Benchmark for TiBe3 (R-3m)

### Density
| source | value | notes |
|---|---|---|
| measured | 3.008 g/cm³ | X-ray density |
| DFT-PBEsol | 3.102 g/cm³ | calculated |
| DFT-PBE | 3.04 g/cm³ | calculated |
| r2SCAN+rVV10 | 3.05 g/cm³ | calculated |
| DFT (r2SCAN) | 3.04 g/cm³ | calculated |

### Lattice constant c
| source | value | notes |
|---|---|---|
| measured | 21.32 Å | NbBe3 type |
| DFT-PBEsol | 21.1 Å | calculated |

### Lattice constant a
| source | value | notes |
|---|---|---|
| measured | 4.49 Å | NbBe3 type |
| DFT-PBEsol | 4.444 Å | calculated |